[hybrid DFT (HSE06)] amorphous HfO2, Os on Hf's site, mean over sites (remark: this method missed its lab check; a learned potential made the glass): E_t − E_V, vertical transition +2 → +1 = 2.89 eV, vertical CTL (+2 → +1) depth from the CBM = 2.73 eV, E_t − E_V, vertical transition +1 → +2 = 0.40 eV, vertical CTL (+1 → +2) depth from the CBM = 5.21 eV, E_t − E_V, vertical transition +1 → 0 = 3.67 eV, vertical CTL (+1 → 0) depth from the CBM = 1.95 eV
[hybrid DFT (HSE06)] aluminum-oxygen glass (40 at.% Al and 60 at.% O), interstitial Co, mean value for the sites sampled (remark: this method missed its lab check; a learned potential made the glass): E_t − E_V, vertical transition 0 → +1 = 2.80 eV, vertical CTL (0 → +1) depth from the CBM = 2.66 eV
[hybrid DFT (HSE06)] aluminum-magnesium-oxygen glass (28.6 at.% Al, 14.3 at.% Mg and 57.1 at.% O), interstitial Ag, mean value for the sites sampled (remark: this method missed its lab check; a learned potential made the glass; often inside a band): E_t − E_V, vertical transition 0 → -1 = 5.28 eV, vertical CTL (0 → -1) depth from the CBM = -0.11 eV
[hybrid DFT (HSE06)] scandium-oxygen glass (40 at.% Sc and 60 at.% O), interstitial Ag, mean value for the sites sampled (remark: this method missed its lab check; a learned potential made the glass): E_t − E_V, vertical transition 0 → +1 = 2.92 eV, vertical CTL (0 → +1) depth from the CBM = 2.57 eV, E_t − E_V, vertical transition 0 → -1 = 4.93 eV, vertical CTL (0 → -1) depth from the CBM = 0.56 eV, E_t − E_V, vertical transition -1 → 0 = 2.81 eV, vertical CTL (-1 → 0) depth from the CBM = 2.68 eV
[hybrid DFT (HSE06)] yttrium-oxygen glass (40 at.% Y and 60 at.% O), vacant O site, mean value for the sites sampled (remark: this method missed its lab check; a learned potential made the glass; only 3 of 6 sites gave a value): E_t − E_V, vertical transition +2 → +1 = 5.02 eV, vertical CTL (+2 → +1) depth from the CBM = 0.14 eV, E_t − E_V, vertical transition -2 → -1 = 3.99 eV, vertical CTL (-2 → -1) depth from the CBM = 1.17 eV
[hybrid DFT (HSE06)] titanium-oxygen glass (33.3 at.% Ti and 66.7 at.% O), Au at the Ti position, mean value for the sites sampled (remark: this method missed its lab check; a learned potential made the glass): E_t − E_V, vertical transition 0 → -1 = 2.48 eV, vertical CTL (0 → -1) depth from the CBM = 1.76 eV, E_t − E_V, vertical transition -1 → 0 = 0.12 eV, vertical CTL (-1 → 0) depth from the CBM = 4.11 eV, E_t − E_V, vertical transition -1 → -2 = 4.05 eV, vertical CTL (-1 → -2) depth from the CBM = 0.19 eV
[hybrid DFT (HSE06)] niobium-oxygen glass (28.6 at.% Nb and 71.4 at.% O), C at the O position, mean value for the sites sampled (remark: this method missed its lab check; a learned potential made the glass): E_t − E_V, vertical transition +1 → +2 = 1.87 eV, vertical CTL (+1 → +2) depth from the CBM = 2.45 eV, E_t − E_V, vertical transition +1 → 0 = 3.88 eV, vertical CTL (+1 → 0) depth from the CBM = 0.47 eV, E_t − E_V, vertical transition 0 → +1 = 1.93 eV, vertical CTL (0 → +1) depth from the CBM = 2.39 eV
[hybrid DFT (HSE06)] aluminum-hafnium-oxygen glass (25 at.% Al, 12.5 at.% Hf and 62.5 at.% O), Cu at the Hf position, mean value for the sites sampled (remark: this method missed its lab check; a learned potential made the glass; often inside a band): E_t − E_V, vertical transition -2 → -3 = 5.89 eV, vertical CTL (-2 → -3) depth from the CBM = -0.16 eV
[hybrid DFT (HSE06)] amorphous InGaZnO4, C on Zn's site, mean over sites (remark: this method missed its lab check; a learned potential made the glass; only 3 of 6 sites gave a value): E_t − E_V, vertical transition 0 → +1 = 0.17 eV, vertical CTL (0 → +1) depth from the CBM = 2.55 eV
[hybrid DFT (HSE06)] tungsten-oxygen glass (25 at.% W and 75 at.% O), N at the O position, mean value for the sites sampled (remark: this method missed its lab check; a learned potential made the glass): E_t − E_V, vertical transition 0 → +1 = 0.14 eV, vertical CTL (0 → +1) depth from the CBM = 3.62 eV, E_t − E_V, vertical transition 0 → -1 = 3.39 eV, vertical CTL (0 → -1) depth from the CBM = 0.37 eV, E_t − E_V, vertical transition -1 → 0 = 0.48 eV, vertical CTL (-1 → 0) depth from the CBM = 3.29 eV
[hybrid DFT (HSE06)] amorphous La2Hf2O7, interstitial Cu, mean over sites (remark: this method missed its lab check; a learned potential made the glass): E_t − E_V, vertical transition 0 → +1 = 3.02 eV, vertical CTL (0 → +1) depth from the CBM = 2.31 eV, E_t − E_V, vertical transition 0 → -1 = 5.01 eV, vertical CTL (0 → -1) depth from the CBM = 0.33 eV, E_t − E_V, vertical transition -1 → 0 = 2.44 eV, vertical CTL (-1 → 0) depth from the CBM = 2.89 eV
[hybrid DFT (HSE06)] indium-oxygen glass (40 at.% In and 60 at.% O), B at the In position, mean value for the sites sampled (remark: this method missed its lab check; a learned potential made the glass; only 1 of 6 sites gave a value): E_t − E_V, vertical transition +1 → 0 = 2.62 eV, vertical CTL (+1 → 0) depth from the CBM = -0.71 eV